Simulation summary

orthorhombic CoPt2Ni(110) surface (Pmmm), 6.4 Å slab by DFT-PBEsol -> workfunction 5.37 eV
tetragonal YNbPd(110) surface (I4mm), 4.6 Å slab by DFT-PBEsol -> calculated band gap E_g 0.00 eV
AlB2-type vanadium diboride, neutral vanadium vacancy (Vac_V), 24 atoms per supercell by DFT-PBE -> near-Fermi-level density of states (DOS, window half-width ≈ 0.4 eV) 0.327 states/eV per atom
KCl (muriate of potash), (110)-oriented surface, 13.3 Å slab by HSE06@PBE -> CBM depth below vacuum 1.17 eV; vs observed: KCl (Fm-3m): electron affinity 0.413 eV